Crystal	Symmetry	Case	Method	Lowest optical-branch frequency at the BZ center (negative for an imaginary mode) [cm-1]
HgZnSSe	R3m, No. 160	-2.4% uniaxial strain along [0001]	DFT-PBEsol	29.30